Computed values

DFT-r2SCAN gives La2 Zn17 in R3̄m a ρph(300 K) along the best-conducting direction (r2SCAN) of 19.03 μΩ cm, a ratio of the largest to the smallest principal resistivity calculated with r2SCAN of 1.11, an electrical resistivity due to phonon scattering at 77 K, calculated with Ziman's formula and the r2SCAN functional of 3.66 μΩ cm, a r2SCAN phonon-limited TCR at room temperature of 0.352 % per K, a Drude transport lifetime τtr at room temperature of 14.5 fs and a r2SCAN plasma frequency of 4.07 eV.
DFT-r2SCAN gives Na1 O6 Pt3 in Cmmm a bulk modulus of 188 GPa.
AMSET without the carriers' screening of phonons (r²SCAN's bands fitted to HSE06's, with spin-orbit coupling) predicts that chalcopyrite CuBSe2 in I-42d (temperature: 900, bands: hse06, carriers: electrons, doping: 19) has an AMSET-calculated electron mobility μe at 900 K of 96 cm²/Vs, an AMSET electron mobility along the second-best axis at 900 K of 104 cm²/Vs, a fraction of electron scattering due to polar phonons in the pure crystal at 900 K of 89 %, an intrinsic electron–polar-phonon scattering rate at 900 K of 36.6 per ps, an AMSET-calculated mobility at 900 K for an electron concentration of 10¹⁹ cm⁻³ of 67 cm²/Vs and a σ (AMSET, ne = 10¹⁹ cm⁻³, T = 900 K) of 107 S/cm.
DFT-r2SCAN gives Ga1 In1 K2 Sn4 in Cc (temperature: 300) a lattice thermal conductivity along the most conductive direction at room temperature (BTE, r2SCAN) of 1.33 W m-1 K-1, a κL (avg., isotopically pure, 300 K, r2SCAN-BTE) of 1.21 W m-1 K-1, a four-phonon scattering fraction for heat-carrying modes at room temperature from the Boltzmann transport equation with r2SCAN of 10.0 %, a phonon mean-free-path at a normalised accumulated thermal conductivity of 0.5 at room temperature (Peierls–Boltzmann equation, r²SCAN) of 60.4 nm, a r2SCAN phonon thermal conductivity in the a direction at room temperature from Boltzmann transport theory of 1.33 W m-1 K-1 and a lattice contribution to the thermal conductivity along b at room temperature (Boltzmann transport, r2SCAN meta-GGA) of 1.18 W m-1 K-1.
DFT-r2SCAN gives CsRbAgIn3Te6 in C2/c an elastic shear modulus of 8 GPa and a modulus of elasticity of 21 GPa.
DFT-HSE06 predicts that Ga2 Ge1 N4 Zn1 in Pmn2₁ (temperature: 300) has a largest principal value of the lattice thermal conductivity tensor at room temperature (HSE06, phonon BTE) of 95.09 W m-1 K-1, a Tr(κL)/3 of the isotope-pure crystal at room temperature from the phonon Boltzmann equation with HSE06 of 100.51 W m-1 K-1, a 4ph share of the total scattering rate of heat-carrying phonons at room temperature (HSE06 phonon BTE) of 3.4 %, a Λ50 at room temperature (phonon BTE, HSE06) of 607.2 nm, a lattice contribution to the a-axis thermal conductivity at room temperature (HSE06 + BTE) of 90.41 W m-1 K-1 and a bb component of the lattice thermal conductivity tensor at room temperature (BTE with HSE06 force constants) of 90.86 W m-1 K-1.
r²SCAN+rVV10 predicts that ordered InAs₀.₂₅P₀.₇₅(3 3 1) in P4̄3m (remark: may be polar) has a surface energy σ of 0.98 J m-2.
PBE0 predicts that BaMg(TeO3)2 in Pnma has a calculated minimum direct band gap of 5.56 eV and a calculated density of 4.56 g/cm^3.
r²SCAN+rVV10 gives H1 K1 Te1(1 0 0) in Pbca a surface energy σ of 0.17 J m-2.
DFT-r2SCAN gives As1 La1 Na1 O2 Ru1 Te1 Th1 in P4/nmm a calculated density of 7.51 g/cm^3, a decomposition energy (negative if stable) of 92 meV per atom, a cohesive energy of the solid of 5.74 eV per atom and an electronic DOS g(EF) of 0.24 per eV per atom.
r²SCAN with independent particles and HSE06's gap, at long wavelengths predicts that Zr2O3S in P4/nmm has a Δn(ω→0) in the IPA of 0.030 and an index of refraction n(λ → ∞) at the independent-particle level of 2.64.
DFT-r2SCAN predicts that Ni1 Se4 Y5 in I4/m (remark: the magnetic order is undecided) has a largest atomic magnetic moment of 0.08 μB, a saturation magnetization of 0.04 T and a magnitude of the spin polarisation of the Fermi-level density of states of 52 %.
DFT-r2SCAN gives As1 K1 Li1 Na1 in P2₁/m a calculated density of 2.33 g/cm^3, a decomposition energy (negative if stable) of 26 meV per atom and a cohesive energy of the solid of 2.19 eV per atom.
DFT-r2SCAN predicts that Bi1 Hf2 Ir2 Pt1 Sc1 Sn1 Te1 in Imm2 has a decomposition energy (negative if stable) of 52 meV per atom.
HSE06 with spin-orbit coupling where it matters, at 300 K gives chalcopyrite CdGeP2 in I-42d (carriers: holes) a hole density-of-states effective mass (HSE06) of 0.34 m_0.
DD-r²SCANH predicts that B1 P1 in P6₃mc has a calculated Eg of 2.12 eV. Experimentally, B1 P1 (adamantine, F-43m) has a band gap of 2.0 eV (300 K).